Calculated properties

Bi3SbTe2 (space group C2/c); r2SCAN+rVV10; calculated band gap with spin-orbit coupling: 0.00 eV
rhombohedral Ag₃NpBr₈ (space group R3̄m); r2SCAN+rVV10; calculated band gap with spin-orbit coupling: 0.00 eV
Pd5AuAs (space group P4/mmm); r2SCAN; calculated band gap with spin-orbit coupling: 0.00 eV
cubic Ba₄Bi₃ScO₁₂ (space group Im3̄m); HSE06; calculated band gap with spin-orbit coupling: 0.00 eV